DFT results

With mTASK, we obtain for Rb2TiCl2Br4 (C2/m) (remark: doubtful) a hole eff. mass (directional harmonic avg.) of 2.365 mₑ. With PBEsol, we obtain for Ba2SSe (R-3m) (remark: without LO-TO splitting) a highest phonon wavenumber at q = 0 (without LO–TO splitting) of 187 1/cm.